With PBEsol, we obtain for diffusion of the interstitial Cu along the Σ3 (112)[1-10] symmetric tilt grain boundary in rock-salt TiN (remark: not checked against measurements) a segregation energy from the same defect in bulk TiN (negative if bound) of -6.25 eV.